| compound | symmetry | functional | result |
|---|---|---|---|
| LaAu<sub>4</sub>In<sub>3</sub> | P4/mmm, No. 123 | WC | electronic density of states near the Fermi level (within about 0.2 eV) 0.494 states/eV per atom |
| Pt<sub>2</sub>Co<sub>3</sub>In<sub>3</sub> | P-62m, No. 189 | r²SCAN | electronic density of states near the Fermi level (within about 0.2 eV) 0.519 states/eV per atom; spin polarisation near the Fermi level -15.99 %; largest atomic spin magnetic moment 1.782 μ_B |